DFT results

* EuCo2Al9 [P6/mmm], neutral native aluminum interstitial (Al_i), 24-atom cell, from the pure elements: SevenNet-l3i5 (machine-learned potential) formation energy E_f 1.51 eV